Calculated properties

With r²SCAN, we obtain for ScIn₃O₆ [No. 146] a volume of 12.5 Å3/atom. Calculations on Ge₃Sn₆C [No. 160] with vdW-DF (remark: doubtful: it includes the strain energy of another functional's geometry) yield a formation energy from the elements of 0.38 eV per atom.